DFT results

cubic AlN (110) slab model (rock salt, Fm-3m, 9 cation layers, no substrate), zero adsorbate coverage | r2SCAN+rVV10 (remark: not checked against measurements; the k-mesh can miss a band edge) | mean ionization potential (IP) of the top and bottom surfaces: 4.75 eV | average electron affinity (EA) of the top and bottom surfaces: 3.16 eV | calculated energy gap (counting any surface states): 1.58 eV
clean W(110) surface, Cl atom (in Cl2MoO; bonded to Mo, and to W of the surface) of the adsorbed product of the step MoO2Cl2 → MoOCl2* + O*, surface coverage 0.88 nm⁻² | RPBE ΔSCF on r2SCAN+rVV10 geometries (remark: not checked against measurements; the product may have lower forms) | BE(Cl 2p3/2) + Φ(adsorbate-free surface) − BE(Cl 2p3/2, Cl bonded to Mo in MoO2Cl2 gas): -3.06 eV
the gas-phase dissociation Ir(C5Me5)⁺ → Ir + C5Me5⁺ | ωB97M-V//ωB97X-D3(BJ) (remark: not checked against measurements; includes a large, rough spin-orbit shift) | energy of dissociation at 0 K: 4.16 eV
gas-phase reaction ZnMe(hmds) → ZnMe + hmds, hmds: bis(trimethylsilyl)amido | r2SCAN-D4//PBE0-D3(BJ) (remark: not checked against measurements) | bond dissociation energy at 298 K (as an enthalpy): 374.6 kJ mol⁻¹
clean C54-TiSi2(001) relative to a-HfO2 with a surface coverage of 6.7 OH nm⁻², initial uptake of tetrakis(dimethylamido)hafnium after the inhibitor bis(dimethylamino)dimethylsilane (100 Pa; a full layer wherever it stays), precursor gas at 10 Pa | transition-state theory on rev-vdW-DF2//r2SCAN+rVV10 (no better than guessing on published processes) (remark: this method missed its lab check on sticking probabilities; first steps on ideal surfaces, not a film's selectivity; one patch of a glass that a learned potential made; the limits are for a further step that takes 1 s or no time; the slab has a lower form; this approach missed its lab check on selectivity; uptake on HfO2 is rough; uptake on TiSi2(001) may be too high) | lower limit of log10(uptake rate on TiSi2(001) / uptake rate on HfO2) at 150 °C: -10.5 | lower limit of log10(uptake rate on TiSi2(001) / uptake rate on HfO2) at 250 °C: 12.5 | lower limit of log10(uptake rate on TiSi2(001) / uptake rate on HfO2) at 350 °C: 12.3 | log10 of the TiSi2(001)/HfO2 uptake rate ratio, upper limit, at 150 °C: -2.9 | log10 of the TiSi2(001)/HfO2 uptake rate ratio, upper limit, at 250 °C: 18.7 | log10 of the TiSi2(001)/HfO2 uptake rate ratio, upper limit, at 350 °C: 17.6
the (001) twin boundary in β-Ga2O3 | RPA (remark: not checked against measurements; a coarse k-mesh) | grain boundary energy per unit area: 0.970 J/m^2
free pair of neutral rubidium and lead atoms, state: lowest found, energy reference: free atoms | scalar-relativistic r2SCAN (remark: not checked against measurements) | interatomic potential energy U(r) at r = 0.8 Å: 705.0 eV | interatomic potential energy U(r) at r = 0.9 Å: 438.0 eV | interatomic potential energy U(r) at r = 1 Å: 279.4 eV
ruthenium (0001) bearing a complete H adlayer in the fcc positions, O atom (in C2H5O; bonded to C, and to 3 Ru of the surface) of reacted MeCHO (turned into C2H5O (with H from the slab, on Ru)), surface coverage 0.99 nm⁻² | RPBE ΔSCF on r2SCAN+rVV10 geometries (remark: not checked against measurements; other products may be lower) | core-level O 1s binding-energy shift (relative to O bonded to C in gaseous MeCHO, after adding the adsorbate-free surface's work function): -2.25 eV
vacant O site in amorphous Ga–Zn oxide (Ga:Zn = 1:2), simulation cell of 156 atoms, sample ID 1, Fermi level at the conduction band bottom, energies vs. ½O2 | HSE06 (relaxed in HSE06) (remark: a learned potential made the glass; not checked against measurements) | ΔEf of the most stable configuration among the sites, q = +2: 2.99 eV | ΔEf of the most stable configuration among the sites, q = 0: 2.73 eV
hcp Ru(0001) / AlAu2-terminated P21/m AuAl(101) junction, lower crystal first, 10:2 ratio of surface cells, max. strain 2.7%, 8° between close-packed directions of adjacent crystals | DFT (r2SCAN) (remark: an idealized interface) | Q_Bader/A of the lower Ru: -3.0 e/nm² | Bader net charge per unit area, upper AuAl: 3.0 e/nm²
(132) twin boundary of TiSi2 in its C54 structure, with a the shortest axis and c the longest | RPBE (remark: not checked against measurements) | grain boundary energy per unit area: 0.948 J/m^2
tetragonal PtPb4 (P4/nbm), DFT-r2SCAN optimised crystal structure | DFT (PBEsol) | average Fermi velocity: 7.29 ×10⁵ m/s
gas-phase reaction AlH2(NHtBu) → AlH2 + NHtBu | a collision-limit estimate on r2SCAN-D4//PBE0-D3(BJ) (remark: not checked against measurements) | log10 of the upper-bound first-order rate constant (s⁻¹) in the high-pressure limit at 200 °C: -25.2 | log10 of the upper-bound first-order rate constant (s⁻¹) in the high-pressure limit at 300 °C: -17.5 | log10 of the upper-bound first-order rate constant (s⁻¹) in the high-pressure limit at 400 °C: -12.1
wurtzite Al0.67Sc0.33N alloyed with La at 16.7% of the cation sites, (0001) film, 0% biaxial strain, one Al24Sc16La8N48 SQS | DFT (r2SCAN) (remark: not checked against measurements) | basal-plane static dielectric constant at fixed strain: 13.49 | ε33^S (static): 16.84
aqueous cleavage of the Si-O bond of SiF2-O in the ring SiF2O(SiH2O) (a cluster model of strained SiO2) by F⁻, microsolvated by 3 extra waters, 1 mol/L etchant, associative route | r2SCAN-D4/SMD//B3LYP-D4 (remark: this method missed its lab check; the change with temperature is unreliable; rough, as its top isn't a saddle) | log₁₀(k_TST/s⁻¹) per bond (80 °C, [etchant] = 1 M): 6.0
interstitial fluorine in amorphous InGaZnO4 quenched at 3 K/ps, -1 charge state, F as fluoride coordinated to two Ga atoms at 2.00 and 2.05 Å | DFT (r2SCAN) (remark: a learned potential made the glass) | highest local vibrational mode frequency of the defect (harmonic, frozen host): 358 cm^-1 | net Bader charge of that fluorine atom: -0.81 e
cubic Al (Fm-3m), substitutional Ti-Ti pair on Al sites, supercell size: 108 sites | RPBE on rescaled r2SCAN geometries (remark: not checked against measurements; takes r2SCAN's k-mesh correction, which is too large for this functional; only an order of magnitude, with no vibrational entropy) | log₁₀ K_pair at 100 °C (dilute-limit equilibrium ratio of pair concentration to the product of isolated-solute concentrations, all per host atom): 2.2 | log₁₀ K_pair at 400 °C (dilute-limit equilibrium ratio of pair concentration to the product of isolated-solute concentrations, all per host atom): 1.6
Al3Ti(110)-Al surface carrying an atomic H adlayer, periodic surface cell of 1.4 square nanometres | r2SCAN+rVV10//rev-vdW-DF2 (remark: not checked against measurements) | average formation energy per adsorbate at a coverage of 0.7 nm⁻², relative to gas-phase H2: -0.18 eV | average formation energy per adsorbate at a coverage of 4.3 nm⁻², relative to gas-phase H2: -0.15 eV | average formation energy per adsorbate at a coverage of 6.4 nm⁻², relative to gas-phase H2: -0.15 eV | average formation energy per adsorbate at a coverage of 8.6 nm⁻², relative to gas-phase H2: -0.15 eV | average formation energy per adsorbate at a coverage of 10.7 nm⁻², relative to gas-phase H2: -0.15 eV | average formation energy per adsorbate at a coverage of 12.9 nm⁻², relative to gas-phase H2: -0.14 eV
non-crystalline In-Ga oxide of metal composition In:Ga = 3:1, In atom (bonded to 6 O; 3.54 Å from the defect) at interstitial H (charge -1; as a hydroxyl; nearest metals In at 2.6 Å, In at 2.6 Å, In at 2.7 Å, Ga at 2.8 Å and Ga at 2.9 Å) | LAK on r2SCAN geometries (remark: such values missed their lab check, which had only other elements; a learned potential made the glass; it may ionize in a larger cell; metals trap two of the electrons, and in HSE06 such forms are almost never as stable as charge +1) | ¹¹⁵In NQCC (C_Q): -109 MHz
β-Si3N4(0001) surface with 6.0 NH2 and 6.0 NH groups per nm², surface N atom (bonded to H and Si, and to Hf of the adsorbate; accepting an H bond from N, donating an H bond to N; 0.1 Å above the adsorbate-free surface's top heavy atom) beside the adsorbed product of the step N-Hf(C5H5)(NMe2)2* + N2H4 → N-Hf(C5H5)(NMe2)(NHNH2)* + HNMe2 (earlier: HfCp(NMe2)3 binds at N-H and loses NMe2 as HNMe2), surface coverage 0.67 nm⁻² | r2SCAN+rVV10 (remark: the product may have lower forms) | r(N-H): 1.02 Å | r(N-Si): 1.71 Å | length of the N-Hf bond to the adsorbed species: 2.08 Å | accepted H-bond length (H···acceptor, N donor): 2.37 Å | hydrogen-bond distance from the donated H to the N acceptor: 2.09 Å
gaseous [InCl3]2 | PBE0-D3(BJ) | shortest In-Cl distance, centre to ligand: 2.293 Å | upper end of the range of central In to ligand Cl distances: 2.503 Å | IAO atomic charge at the In centre: 0.96 e | atoms-in-molecules (AIM) charge of the central In atom: 1.66 e | central atom–central atom distance: 3.596 Å
Cr3Si-type Nb3Pt, DFT-r2SCAN optimised crystal structure | LAK (remark: the lattice has imaginary phonons at 295 K in one or more functionals) | resistivity–mean free path product, constant-λ approximation: 13.4 ×10⁻¹⁶ Ω m²
oxygen vacancy in TiN(001)/a-Ta2O5/TiN(001) stack with 5.2 extra O atoms per nm², in a-Ta2O5, 6.2 Å from the outermost atomic plane of the electrode at interface 1, coordinated by 3 Ta, 8.6×10¹³ cm⁻² | LAK (remark: one site in one model; includes a wider rearrangement of the stack; a lone defect's would differ; not checked against measurements) | formation energy with EF at the electrode Fermi level, relative to O2 molecules: 3.20 eV | scavenging energy of this site's O into the electrode onto an inner N site, the displaced N moving towards or into the interface (negative if favorable): 3.54 eV | ΔE_scav for O from this site into a N vacancy already present in the electrode (< 0 favourable): -1.40 eV | O transfer energy from this site to the nearer interface (negative = favourable): 1.62 eV
interstitial O in a stack of amorphous HfO2 and amorphous SiO2 between TiN(001) electrodes with 1.7 more O per nm², 3.2 Å inside the electrode from interface 1 (with the amorphous HfO2), 8.6×10¹³ per cm² | DFT (r2SCAN) (remark: one site in one model) | closest-neighbor bond length of the O atom, to Ti: 1.89 Å | Q_Bader(O): -1.15 e